DFT results

At the r²SCAN+U level, CaCoF6 [Fm-3m] shows a ΔEf of -2.7 eV/atom.

At the r²SCAN+rVV10 level, monoclinic CrO₈RbTi₃ [No. 8] shows a ΔEf of -3.1 eV/atom.

According to r2SCAN, hexagonal Be₂Ni₂SiZr [No. 189] has a ΔEf of -0.5 eV/atom.

According to r2SCAN, tetragonal CNa₂Sb₂Ta₂ [No. 139] has a ΔEf of -0.3 eV/atom.

According to r²SCAN+rVV10, orthorhombic BiCd₂O₆V [No. 36] has a ΔEf of -1.9 eV/atom.

According to r²SCAN+rVV10, Pa3TaSb5 [P63/mcm] has a ΔEf of -0.6 eV/atom.

In the lab, Br9Cs3Ti2 (P63/mmc) shows a formation enthalpy of -623 kcal/mol, or -1.93 eV/atom. According to r²SCAN+U+rVV10, hexagonal Br₉Cs₃Ti₂ [No. 194] has a ΔEf of -1.8 eV/atom.

According to r2SCAN, Hf2Os2Ir4B [I4/mmm] has a ΔEf of -0.7 eV/atom.